Computed values

compound  space group  system  functional  magnetic moment on the Ni atom [Bohr magnetons]  defect relaxation volume [Å^3]  closest Ni-C contact [Å]
Ta2AlC  P63/mmc  Ni-on-Ta substitution (NiTa)  DFT-r2SCAN  0  -3.6  2.13